TASK run on •As≡Ga2Al dangling bond with an added H, near the Al2O3/GaAs(001) interface with As termination, 1.0 Å inside GaAs from interface 2, where its bottom As-terminated (001) surface meets Al2O3 (remark: one site in one model; shallow levels aren't counted; a lower structure may be missing) finished: equilibrium defect charge state across the full band gap of GaAs = 0.00 e